## cubic diamond (C), silver substitutional, neutral, 3 unpaired electrons
HSE06 results
remark: from a small supercell, whose images affect the defect strongly
distance between Ag and its 4 nearest C neighbours: 1.88 angstrom
Ag–C bond-stretching stiffness for each of the 4 C atoms closest to Ag: 24.8 eV/Å²